Computed values

Formula & Space group & System & Theory & Remark & Result \\
\hline
initially bare Si$_{0.5}$Ge$_{0.5}$(100)-p(2×2) with buckled dimers after adsorption of 6.5 HF per nm² & - & surface area of 1.23 nm² per cell & r²SCAN+rVV10 & a rebuilt layer, which a real surface needn't reach; one random arrangement of the alloy & number of severed backbonds in the slab cell 7 \\
amorphous HfO$_2$ surface at a coverage of 6.7 OH per nm² & - & C atom (bonded to 3 H and Si; one of 3 alike) of intact adsorbed SiMe3F, surface coverage 0.84 nm⁻² & PBEsol ΔSCF on r²SCAN+rVV10 geometries & its lab check passed, but had no case like this; one small patch, and a learned potential made the glass & C 1s core-level binding energy (CLBE, from the surface's pre-adsorption vacuum level, aligned to one measured peak) 289.27 eV \\
amorphous 2:3:1 indium-gallium-zinc oxide & - & Ga atom (with a share of the trapped electrons; neighbours O at 1.88, 1.90 and 2.01 Å; nearest metal Ga at 2.64 Å; 1.57 Å from the defect) at an O vacancy (charge 0; the missing O was bonded to 1 In and 2 Ga; nearest metals Ga at 1.6 Å, Ga at 1.6 Å, In at 2.3 Å, Ga at 3.5 Å and Ga at 3.8 Å) & r²SCAN ΔSCF & not checked against measurements; a learned potential made the glass & Ga 2p core-level shift (CLS) from the mean Ga binding energy in the pristine film 0.10 eV \\
otherwise clean AlN(10$\bar{1}$0) surface & - & reaction OH* + H* → O* + H2(g) (elimination from an adsorbed fragment; the group's H leaves with the other site's H, and its O atom bonds to that site) at two bonded surface atoms (Al-OH and N-H), in-plane supercell area of 1.23 nm² & HSE06-D3(BJ)//r²SCAN+rVV10 & not checked against measurements; its electronic state is in doubt & E$_a$ as the largest rise from a minimum to a saddle point 5.12 eV; ΔE‡_rev, largest minimum-to-saddle increase 0.74 eV \\
isolated Mg atom on a single MoTe$_2$ layer & - & - & transition-state theory on PBEsol with r²SCAN+rVV10's prefactor & the same calculation in r2SCAN+rVV10 missed its lab check on barriers & Γ$_{hop}$ per path in the easiest direction at 25 °C 9.4e+10 s⁻¹ \\
alpha-cristobalite SiO$_2$ (101) surface carrying 4.9 × 10¹⁴ single silanols/cm² & - & band of the wag of NH2 bonded to Hf (one mode per cell) at the reacting site after the step O-HfBr3* + NH3 → O-HfBr2(NH2)* + HBr (earlier: HfBr4 binds at O-H and loses Br as HBr), in-plane cell area of 1.6 nm² & r²SCAN+rVV10 & such values missed their lab check in r2SCAN+rVV10; the product may have lower forms; less sure, as it couples to atoms that were held & band position (harmonic approximation) 520 cm^-1; harmonic wavenumber with deuterium substituted for hydrogen 405 cm^-1 \\
one niobium atom on free-standing monolayer 1H-MoTe$_2$ with oxygen in place of one tellurium of the upper face & - & deposited from above, final relaxed position, 63 atoms in the periodic sheet & r²SCAN+rVV10 & - & highest occupied molecular orbital (HOMO) energy with respect to the vacuum on the atom's side of the sheet -4.18 eV; LUMO level, with the atom-side vacuum level as zero -3.81 eV \\
GaN (P63mc) with Hf on 2.78% of the Ga sites (1.2×10²¹ cm⁻³) & - & periodic array of neutral dopants, at the undoped r2SCAN lattice & r2SCAN & not checked against measurements & SOC-induced change in E$_F$ − E$_{CBM}$ (undoped host, rigid-band approximation, same electron concentration) 0.000 eV \\
Ga$_2$O$_3$ in the amorphous phase & - & O atom (bonded to 4 Ga; 3.35 Å from the defect) at interstitial H (charge -1; as a hydroxyl; nearest metals Ga at 2.5 Å, Ga at 2.6 Å, Ga at 2.9 Å, Ga at 3.2 Å and Ga at 3.2 Å) & r2SCAN & such values missed their lab check; a learned potential made the glass; it may ionize in a larger cell; metals trap two of the electrons; the sign means little, as η is near 1 & ¹⁷O quadrupole coupling constant (C_Q) -2.26 MHz; asymmetry parameter η of the electric field gradient tensor 1 \\
bare Rh(111) & - & band of the symmetric N-H stretch of NH2 bonded to N and Rh (one mode per cell) at the reacting site after the step N2H4 → NHNH2* + H* (N2H4 dissociates at a bond to H), 1.0 nm² cell & PBEsol & the product may have lower forms & average interatomic distance in the bonds that stretch 1.031 Å \\
surface reaction BH$_3$* → BH$_2$* + H* over Ru(10$\bar{1}$5) in the presence of 1.8 adsorbed acac groups per nm² & - & 1.69 nm² cell, acac: acetylacetonate & harmonic transition-state theory on rev-vdW-DF2 & this method missed its lab check on clean surfaces' barriers; the barrier may be too high, as the path starts above the reactants' lowest state & log10 k$_f$(200 °C) in s⁻¹ 9.9; log10 k$_f$(300 °C) in s⁻¹ 10.5; log10 k$_f$(400 °C) in s⁻¹ 10.9; log10 of the reverse rate constant in s⁻¹ at 300 °C, per site at unit coverages 3.4 \\
HfSi(210) surface reaction CH$_2$CCHC* → CHCCHC* + H* (Si-terminated slab, cell edges b < c < a) & - & - & optB88-vdW//rev-vdW-DF2 & the same calculation in rev-vdW-DF2 missed its lab check & activation energy (E$_a$) relative to the adsorbed reactant state 1.42 eV \\
amorphous 5:1:6 indium-gallium-zinc oxide & - & In atom (bonded to 4 O; to 5 O without the defect; 2.37 Å from the defect) at an O vacancy (charge 0; the missing O was bonded to 2 In and 1 Ga; nearest metals In at 1.6 Å, Ga at 1.7 Å, In at 2.4 Å, Zn at 3.3 Å and In at 3.6 Å) & r2SCAN & not checked against measurements; a learned potential made the glass; it may ionize in a larger cell; with the core hole its sign may differ & initial-state ΔBE(In 1s) vs. the In mean in the defect-free film 0.41 eV; initial-state ΔBE(In 1s) vs. the same atom without the defect 0.37 eV \\
polar orthorhombic (Pca21) HfO2 with Ti on 6.25% of the cation sites & - & (001) film at +2% biaxial strain, one quasi-random Hf30Ti2O64 cell, uniform polarization reversal with the polar and spacer layers swapping roles & r2SCAN & not checked against measurements; probably an upper bound & ferroelectric switching barrier 5.1 meV per formula unit \\
bare TiN(100) & - & C atom (in C10H24N3W; bonded to N and 3 C; one of 2 alike) of the adsorbed product of the step W(NtBu)2(NMe2)2 → W(NtBu)2(NMe2)* + NMe2*, coverage 0.86 per nm² & r²SCAN+rVV10 & the product may have lower forms & bond distance R(C–N) 1.44 Å; C-C bond distance 1.53 Å; vertical distance above the highest heavy atom of the adsorbate-free surface 4.1 Å \\
CH2 adsorbed on Ir(100) & - & - & optB88-vdW//rev-vdW-DF2 & the same calculation in rev-vdW-DF2 missed its lab check & formation energy ΔE$_f$ with respect to gaseous CH$_4$ and H$_2$ 0.35 eV \\
F interstitial in 4:1:1 (In:Ga:Zn) amorphous In-Ga-Zn oxide & - & avg. over sites & HSE06 & a learned potential made the glass; not checked against measurements; a lower hop is often missed; one hop doesn't show how mobile it is & smallest single-hop migration energy barrier for F at charge -1 0.99 eV \\
the reaction Ni(PF3)* → Ni* + PF3* on Ni/Si-terminated NiSi(010) (axes b < a < c) & - & - & RPBE//rev-vdW-DF2 & this method puts whole depositions too far uphill & ΔE$_{rxn}$ (species adsorbed separately) 0.51 eV \\
O interstitial near the o-HfO$_2$(100)/a-SiO$_2$ interface & - & distance to interface 1 = 4.8 Å, in a-SiO$_2$, CN(Si) = 2 at q = 0, CN(Si) = 2 at q = -2 & HSE06 & one site in one model; the defect moves or rebonds away from this site; its depth differs with its charge & net magnetic moment (spin only) in charge state -2 0.00 μB; nearest-neighbour distance of the O atom (O–Si), q = -2 1.599 Å; IAO partial charge on O (charge state -2) -0.92 e \\
amorphous 1:1:4 indium-gallium-zinc oxide & - & Zn atom (bonded to 3 O; 3.96 Å from the defect) at interstitial H (charge -1; as a hydroxyl; nearest metals Zn at 2.5 Å, In at 2.6 Å, Zn at 2.9 Å, In at 2.9 Å and Zn at 3.4 Å) & LAK on r²SCAN geometries & such values missed their lab check; a learned potential made the glass; metals trap two of the electrons, and in HSE06 such forms are almost never as stable as charge +1; includes a lasting rearrangement of the glass & ⁶⁷Zn quadrupole coupling C_Q (eQV_zz/h) 60.9 MHz \\
N vacancy in the vicinity of the a-Si$_3$N$_4$/a-Al$_2$O$_3$ interface & - & 5.2 Å into the amorphous Si$_3$N$_4$ from interface 2, site bonded to 3 Si, E$_F$ at the VBM of amorphous Si$_3$N$_4$, vs. N$_2$ molecules & r2SCAN & one site in one model; not checked against measurements & formation energy, charge state +2 3.22 eV; formation energy, charge state +1 3.09 eV; formation energy, charge state 0 4.91 eV; formation energy, charge state -1 6.38 eV; formation energy, charge state -2 8.95 eV \\
HfO$_4$Zr & Pc, monoclinic & interstitial H atom next to an Y atom occupying a Hf lattice site, ordered alloy, ground-state structure in each charge state & HSE06 & not checked against measurements & ΔE$_{form}$ at ε$_{vol}$ = -1.5% (hydrostatic), q = -2, E$_F$ at VBM 199 meV; ΔE$_{form}$ at ε$_{vol}$ = +1.5% (hydrostatic), q = -2, E$_F$ at VBM -182 meV; ΔE$_{form}$ (-2% biaxial strain, (001) plane, q = -2, E$_F$ at VBM) 159 meV; ΔE$_{form}$ (+2% biaxial strain, (001) plane, q = -2, E$_F$ at VBM) -160 meV; ΔE^f (q = -2, E$_F$ = E$_v$, σ ∥ [100], ε = -1%) -25 meV; ΔE^f (q = -2, E$_F$ = E$_v$, σ ∥ [100], ε = +1%) 23 meV \\
substitutional Co on the Cu sublattice at the Al-terminated θ-CuAl$_2$(001)/TiN(001) coincidence interface & - & one solute per 0.72 nm² of interface, lattice-matched at 1:4 surface cells with a 0° twist, mismatch strain of 0.3% and 0.3% taken up by TiN & r2SCAN & not checked against measurements; an idealized interface, with no sites tried inside the TiN & E$_{seg}$ at the TiN fracture surface vs. a bulk CuAl$_2$ substitutional site (negative = bound) 4.26 eV \\
Ho-doped polar orthorhombic Hf$_{0.5}$Zr$_{0.5}$O$_2$ (Pca2₁) with Ho on 12.5% of cation sites and charge-compensating vacancies on 3.12% of O sites & - & fully relaxed, single Hf$_{14}$Zr$_{14}$Ho$_4$O$_{62}$ SQS & LDA & not checked against measurements & lattice parameter a 5.196 Å; b-axis length 5.035 Å; unit-cell parameter c 5.076 Å \\